Computed values

| compound | system | functional | remark | result |
|---|---|---|---|---|
| amorphous Ga-Zn oxide (Ga:Zn = 5:1) | O atom (bonded to 3 Ga; 3.94 Å from the defect) at interstitial H (charge +1; as a hydroxyl; nearest metals Zn at 2.4 Å, Ga at 2.6 Å, Ga at 2.6 Å, Zn at 2.8 Å and Zn at 2.8 Å) | HSE06 on r2SCAN geometries | such values missed their lab check; a learned potential made the glass | C_Q(¹⁷O) 6.39 MHz |
| In-Zn-O in the amorphous phase (In:Zn at. ratio 1:1) | O atom (bonded to 2 In and 2 Zn at 1.95 to 2.23 Å), quenched, defect-free, sample ID 1 | HSE06 on r2SCAN geometries | such values missed their lab check; a learned potential made the glass | C_Q(¹⁷O) -2.11 MHz |
| amorphous InGaZnO_x (In/Ga/Zn molar ratio 1/2/1) | O atom (bonded to 1 In and 2 Ga; 3.94 Å from the defect) at an O vacancy holding two H (charge 0; as two H on metals; the missing O was bonded to 1 In, 2 Ga and 1 Zn; nearest metals Zn at 1.9 Å, Ga at 2.0 Å, In at 2.2 Å, Ga at 3.0 Å and Ga at 3.2 Å) | HSE06 on r2SCAN geometries | such values missed their lab check; a learned potential made the glass; includes a lasting rearrangement of the glass | C_Q(¹⁷O) 5.61 MHz |
| a-InGaZnO<sub>4</sub> (cooling rate 270 K/ps) | O atom (bonded to 2 In, 1 Ga and 1 Zn; 3.38 Å from the defect) at an O vacancy (charge +2; the missing O was bonded to 1 In, 1 Ga and 1 Zn; nearest metals Zn at 2.1 Å, In at 2.5 Å, Ga at 3.0 Å, Ga at 3.1 Å and Ga at 3.5 Å) | r²SCAN | such values missed their lab check; a learned potential made the glass | C_Q(¹⁷O) -3.55 MHz; η (EFG) 0.46 |